1. Li16Nb2N8O (R-3, No. 148), Va_{Li}^0 defect (next to 6 Li, 3 N and 1 O), 27-atom supercell: DFT-PBE largest atomic spin magnetic moment 0.154 Bohr magnetons